Calculated properties

1. La7 Ni16 (space group I-42m): DFT (r2SCAN) reflectance at a wavelength of 450 nm 54 %, reflectance at a wavelength of 550 nm 54 %, reflectance at a wavelength of 633 nm 54 %, reflectance at a wavelength of 650 nm 54 %
2. Ag2 Cd1 Cl6 Ge1 (space group R3): r2SCAN+rVV10 hole effective mass in the ab plane 2.1 m_0, hole mass parallel to the c-axis 1.7 m_0
3. I4 Mn3 O4 Sb2 (space group Cmce): r2SCAN+U+rVV10 effective mass of electrons in the layer plane 1.3 m_0, conduction-band density-of-states effective mass 3.3 m_0, effective density of states in the conduction band at 300 K 1.5e+20 per cm³, separation between the lowest conduction band and the next one of the same spin 0.01 eV, hole eff. mass 3.3 m_0, hole effective mass parallel to the layers 2.2 m_0
4. BaNbRuAs2 (space group I-4m2): DFT (r2SCAN) principal component of the electric field gradient at the arsenic site 9.14 ×10²¹ V/m², EFG asymmetry parameter η at the As site 0.32, As quadrupolar coupling magnitude 68.7 MHz, highest nuclear quadrupole resonance frequency of arsenic 35.0 MHz
5. Ba3Rh2Au2 (space group C2/m): DFT (r2SCAN) incompressibility 41 GPa
6. Ge1 Pr1 Rh1 (space group Pnma): DFT (r2SCAN) calculated density 8.62 g/cm³
7. Ca2 Li1 N1 Se1 (space group P4/mmm): r2SCAN shifted to the HSE06 gap calculated offset of the absorption onset above the band gap 0.08 eV, photon energy at which the direct absorption coefficient reaches 10 μm⁻¹ 3.52 eV, α_direct at λ = 589 nm 1.6 per μm, ideal solar cell efficiency for a 0.5 μm thick absorber with direct absorption only 21.0 %
8. Cu3Co9O16 (space group C222): r2SCAN+U me* 34.00 m_0
9. CoRuAl2 (space group P4/mmm): DFT (r2SCAN) average Bader volume per Co atom 16.4 Å3, average Bader volume per Ru atom 23.2 Å3, average Bader volume per Al atom 5.1 Å3
10. In4 Mg1 Se8 Sn1 (space group R3m): hybrid DFT (HSE06) calculated band gap 0.00 eV
11. Ga1 Pd1 Zr1 (space group P-6m2): DFT (r2SCAN) volume 17.4 Å3/atom
12. Al1 Cs2 H6 Rb1 (space group Fm-3m): r2SCAN with spin–orbit coupling spin splitting ΔEVB 0.00 meV, VB spin-splitting coefficient α 0.00 eV Å, conduction-band spin splitting 0.00 meV, conduction-band spin-splitting coefficient α 0.00 eV Å